formula & symmetry & case & functional & mean outward relaxation of the nearest neighbours around the defect [Å] & displacement d_max of the most displaced host atom [Å] \\
\hline
GaAg₂Li & Fm3̄m & neutral gallium monovacancy (V_Ga), 32 atoms per supercell & DFT (PBEsol) & -0.076 & 0.076 \\
ReTa & Cmmm & neutral tantalum monovacancy (V_Ta), 32 atoms per supercell & DFT-LDA & -0.049 & 0.080 \\
ordered Ge₀.₅Si₀.₅O₂ & P4̄2₁m & neutral silicon monovacancy (V_Si), 24 atoms per supercell & DFT (PBEsol) & 0.097 & 0.132 \\
TiCrLiO₄ & Imma & neutral lithium-on-chromium antisite (Li_Cr), 28 atoms per supercell & DFT (PBEsol) & 0.104 & 0.146 \\
Ta₂CN & P3m1 & neutral tantalum monovacancy (V_Ta) (next to 3 C and 1 N), 36 atoms per supercell & r2SCAN meta-GGA & 0.198 & 0.642 \\
CoNi3Si8 & Pm-3m & neutral Ni vacancy, 24-atom cell & DFT (PBEsol) & -0.055 & 0.217 \\
ordered Si₀.₁₂₅Ge₀.₈₇₅ & Pmm2 & neutral germanium monovacancy (V_Ge) (site 2 of 5), 32 atoms per supercell & DFT (PBE) & -0.232 & 0.266 \\
AlB2-type YB₂ & - & neutral boron monovacancy (V_B), 24 atoms per supercell & DFT (PBE) & 0.312 & 0.312 \\
Al6As5Sb & P3m1 & neutral Al vacancy (site 4 of 6), 36-atom cell & DFT (PBE) & -0.248 & 0.558 \\
ordered In₀.₂₅Ga₀.₂₅Al₀.₅N & Cm & neutral nitrogen monovacancy (V_N) (site 8 of 8), 32 atoms per supercell & DFT (PBE) & -0.047 & 0.232 \\
alpha-Sn & Fd-3m & neutral Sn vacancy, 32-atom cell & r2SCAN meta-GGA & -0.523 & 0.523 \\
AlB2-type TiB₂ & - & neutral titanium monovacancy (V_Ti), 24 atoms per supercell & r2SCAN meta-GGA & -0.002 & 0.013 \\